CuLi2S2 (P-4m2, No. 115) was studied in r2SCAN, where its net magnetic moment equals 0.00 μB/atom. GaZn2CuTe4 (I-42m, No. 121) was studied in r²SCAN+rVV10, where its density equals 5.85 g/cm³, its energy above competing phases equals 5 meV/atom and its cohesive energy equals 2.99 eV/atom. Mn4AsCl5 (P-1) was studied in r²SCAN+U+rVV10, where its largest atomic moment equals 4.43 μB, its magnetisation equals 0.00 T and its lead of parallel spins over the best other order equals -76.3 meV per magnetic atom. ZnLi2SiSe4 (I-4, No. 82) was studied in HSE06, where its net magnetic moment equals 0.00 μB/atom. Ra3AsAt2I (Pmmm, No. 47) was studied in r2SCAN, where its net magnetic moment equals 0.00 μB/atom. Within GW (G₀W₀@r²SCAN), Pt2TeCl4 (Pm, No. 6) (start: r²SCAN) is found to have a calculated band gap of 2.80 eV. Bi4MnTh3N2 (P4/nmm, No. 129) was studied in r2SCAN, where its formation energy equals -1.04 eV/atom. Fe2Co2La4O11 (Pm, No. 6) was studied in r2SCAN, where its density equals 6.62 g/cm³, its energy above competing phases equals 77 meV/atom and its cohesive energy equals 6.08 eV/atom. HgI2 (Cmc21) was studied in HSE06, where its calculated least direct gap equals 2.83 eV. When HgI2 (tetragonal, P42/nmc) is measured, the band gap is 2.13 eV (298 K). Within diffusion Monte Carlo on cohesion (with LDA's fixed nodes), Ba2AsI (R-3m, No. 166) is found to have a cohesive energy by diffusion Monte Carlo of 3.80 eV per atom. TaNaCs2S4 (Fddd, No. 70) was studied in r2SCAN, where its volume equals 36.0 Å³/atom. diindium tritelluride (Imm2, No. 44) was studied in HSE06, where its calculated band gap equals 0.91 eV. In experiments on In2Te3 (F-43m), the band gap is 1.0 eV (298 K). Au2HgS2 (C2/c, No. 15) was studied in r²SCAN+rVV10, where its formation energy equals -0.05 eV/atom. Within HSE06, W2Lu2Ba3O12 (P-4m2, No. 115) is found to have a calculated least direct gap of 3.96 eV. AuMg3 (Pm-3m, No. 221) was studied in PBEsol, where its net magnetic moment equals 0.00 μB/atom. Cd4LiAs3 (Imm2, No. 44) was studied in r2SCAN, where its volume equals 24.4 Å³/atom.